At the rev-vdW-DF2 level, Mo(C6H6)2 adsorbed on H-precovered Mo(110) with 11.4 H atoms per nm² (supercell area of 1.75 nm²) shows a smallest bond length between C of the adsorbate and Mo of the surface of 2.26 Å, a maximum Mo-C bond length within the adsorbate of 2.49 Å and a r_max(C–C), adsorbate-internal bonds of 1.48 Å.